Simulation summary

When KRbCaZn₂Se₄ (Cm) is calculated with r²SCAN, the atomic volume is 28 A^3/atom.

We ran LDA (VWN) on WPd₃ (I4/mmm) and found that its calculated band gap is 0.0 eV.

When PtNi₄ (I4/m) (-3% uniaxial strain along [110]) is calculated with HSE06, the atomic volume is 12 A^3/atom.

When TaZrC2 (Pmmn) is calculated with r²SCAN, the intrinsic resistivity at 300 K is 21 μΩ-cm.

We ran PET-OMat-S (machine-learned potential) on AgCd₂InS₄ (I4̄2m) (-4.5% biaxial strain in the (001) plane) and found that its atomic volume is 25 A^3/atom.

We ran PBEsol on ordered Sn₀.₁₂₅Si₀.₈₇₅ (P4̄m2) and found that its calculated lowest direct band-gap energy E_dir is 0.244 eV.

When Sr₂ZrMnO₆ (Fm3̄m) is calculated with SCAN (remark: not the ground state), the maximum atom-resolved spin moment is 2.661 μ_B.

When ordered CdS₀.₅Se₀.₅ (Pmm2) is calculated with PBEsol (remark: without LO-TO splitting), the highest-frequency Γ mode without LO–TO splitting is 275 cm-1.

When Mn₃PtC (P4̄m2) (on the lattice of Mn3PtN) is calculated with MS-B86bl, the DOS within ~0.4 eV of E_F is 0.449 states/eV per atom and the maximum atom-resolved spin moment is 3.268 μ_B.

When Mg3RhGa2 (Immm) is calculated with HSE06 (remark: doubtful: it relaxed to a cell whose proportions differ from the given one's by over 8%; without LO-TO splitting), the highest-frequency Γ mode without LO–TO splitting is 291 cm-1.

When ordered CdSe₀.₅Te₀.₅ (R3m) is calculated with ωB97X, the calculated lowest direct band-gap energy E_dir is 4.962 eV.

When hcp Rh (P63/mmc) (at 4 GPa) is calculated with MN15-L, the DOS within ~0.2 eV of E_F is 1.611 states/eV per atom.